Simulation summary

crystal, symmetry, system, method, remark, result
Br7Ga4, R-3m, +1.5% biaxial strain in the (0001) plane, PBEsol, -, CBM effective mass 0.50 m_0
PbGeSi2O8, P3m1, -, r²SCAN+rVV10, -, calculated energy gap 1.3 eV
VWO5, I4mm, -, r2SCAN, -, atomic volume 17 Å³ per atom
NbO6Pb2Y, Fm-3m, -, PBE+rVV10L, doubtful: it includes the strain energy of another functional's geometry, formation energy per atom -2.3 eV/atom